Simulation summary

1. hafnium zirconate [Pc], point defect La$_\text{Hf}$, N↑ − N↓ equivalent to 3 μB at q = +2 and 2 μB at q = +1: HSE06 (remark: the same atoms are lower as another defect; the spin is unsure; the host also self-traps holes; such barriers missed their lab check, and real ones can be far lower) E$_{b}$,p (classical, CC diagram, q = +1 before capture) 0.10 eV
2. monoclinic hafnium(IV) oxide, Sn$_\text{Hf}$–C$_\text{O}$ center, 3-fold Hf-coordinated O site, mean distance 2.08 Å, total magnetic moment 1 μB for q = +3 and 0 μB for q = +2: HSE06 (remark: it has rearranged away from the named sites; one charge is never the lowest (negative U); such barriers missed their lab check, and real ones can be far lower) electron capture barrier E$_{b}$ (classical, CCD, initial charge state q = +3) 0.94 eV, Marcus barrier for electron capture in charge state +3 1.00 eV
3. corundum (aluminum(III) oxide), point defect As$_\text{Al}$, N↑ − N↓ equivalent to 1 μB at q = +1 and 0 μB at q = 0: DD-r2SCAN (remark: one charge is never the lowest (negative U); from an extrapolated curve; such barriers missed their lab check, and real ones can be far lower) electron capture barrier E$_{b}$ (classical, CCD, initial charge state q = +1) 1.94 eV
4. rutile titanium(IV) oxide [P4$_{2}$/mnm], point defect Rh$_\text{Ti}$, N↑ − N↓ equivalent to 3 μB at q = +2 and 2 μB at q = +1: HSE06 (remark: depends on the cell's size; from an extrapolated curve; such barriers missed their lab check, and real ones can be far lower) electron capture barrier E$_{b}$ (classical, CCD, initial charge state q = +2) 2.19 eV, Marcus barrier for electron capture in charge state +2 1.19 eV
5. beta-Si3N4 [P63/m], Ge on Si's site next to P on Si's site, net spin 1 μB at charge 0 and 0 μB at charge -1, in a metastable form at charge -1: HSE06 (remark: one charge is never the lowest (negative U); such barriers missed their lab check, and real ones can be far lower) electron capture barrier E$_{b}$ (classical, CCD, initial charge state q = 0) 0.01 eV, Marcus barrier for electron capture in charge state 0 0.00 eV, activation barrier for capture of a hole at charge -1, Marcus model 1.28 eV
6. zinc-blende GaAs [F-43m], N on As's site next to interstitial H, net spin 0 μB at charge +1 and 1 μB at charge 0: r2SCAN (remark: from an extrapolated curve; such barriers missed their lab check, and real ones can be far lower) E$_{b}$,p (classical, CC diagram, q = 0 before capture) 0.08 eV
7. germanium, P$_\text{Ge}$–As$_\text{Ge}$ center, N↑ − N↓ equivalent to 0 μB at q = +2 and 1 μB at q = +1: HISS (remark: the pair isn't bound at some charges; such barriers missed their lab check, and real ones can be far lower) E$_{b}$,p (classical, CC diagram, q = +1 before capture) 0.00 eV
8. cubic diindium trioxide, point defect C$_\text{O}$, N↑ − N↓ equivalent to 1 μB at q = +3 and 0 μB at q = +2: HSE06 (remark: it has rearranged away from the named sites; a lower state was found; one charge is never the lowest (negative U); the host also self-traps holes; such barriers missed their lab check, and real ones can be far lower) E$_{b}$,p (classical, CC diagram, q = +2 before capture) 0.16 eV
9. beta-Ga2O3 [C2/m], S on O's site next to a vacancy of Ga, on the Ga site with 4 O neighbours at a mean 1.84 Å and the O site with 3 Ga neighbours at a mean 1.87 Å, net spin 1 μB at charge +2 and 0 μB at charge +1, in a metastable form at charge +1: DD-r2SCAN (remark: it has rearranged away from the named sites; one charge is never the lowest (negative U); the same atoms are lower as another defect; the host also self-traps holes; such barriers missed their lab check, and real ones can be far lower) E$_{b}$,p (classical, CC diagram, q = +1 before capture) 1.11 eV, activation barrier for capture of a hole at charge +1, Marcus model 0.75 eV
10. 4H-SiC [P63mc], Si on C's site next to interstitial H, on the hexagonal site of C, net spin 1 μB at charge 0 and 0 μB at charge -1, in a metastable form at charge -1: DD-r2SCAN (remark: one charge is never the lowest (negative U); such barriers missed their lab check, and real ones can be far lower) electron capture barrier E$_{b}$ (classical, CCD, initial charge state q = 0) 0.38 eV, Marcus barrier for electron capture in charge state 0 0.15 eV, E$_{b}$,p (classical, CC diagram, q = -1 before capture) 1.16 eV, activation barrier for capture of a hole at charge -1, Marcus model 0.34 eV
11. tetragonal germanium(IV) oxide, point defect Cd$_\text{Ge}$, N↑ − N↓ equivalent to 2 μB at q = 0 and 1 μB at q = -1: HSE06 (remark: from an extrapolated curve; such barriers missed their lab check, and real ones can be far lower) electron capture barrier E$_{b}$ (classical, CCD, initial charge state q = 0) 1.75 eV, E$_{b}$,p (classical, CC diagram, q = -1 before capture) 0.00 eV
12. zinc monoxide, point defect C$_\text{O}$, N↑ − N↓ equivalent to 3 μB at q = +1 and 2 μB at q = 0: DD-r2SCAN (remark: one charge is never the lowest (negative U); from an extrapolated curve; such barriers missed their lab check, and real ones can be far lower) electron capture barrier E$_{b}$ (classical, CCD, initial charge state q = +1) 0.09 eV